Simulation summary

Fe2V3Nb3 (space group Fmmm) by MACE-MPA-0 (machine-learned potential) → polycrystalline shear modulus in the Voigt-Reuss-Hill approximation 70.31 GPa, Young's modulus E in the Hill approximation 191.2 GPa, max. Γ phonon freq. (computed cell) 291.8 1/cm, alloy formation enthalpy from the P4/mmm parent compounds Nb3Fe and V3Fe 55.74 meV/atom, isotropic Poisson ratio (VRH) 0.360, polycrystalline P-wave velocity 6.476 km s⁻¹